Within LDA, ordered In0.4Al0.2Ga0.4As (space group P1) is found to have a mean electron effective mass of 0.03 electron masses.
Ag-site Zn (site 3 of 3) in Ag3 Sb1 (space group Pmm2) (x_Zn = 4.17%) was studied in r2SCAN, where its density of states within about 0.4 eV of the Fermi level equals 0.281 states/eV per atom.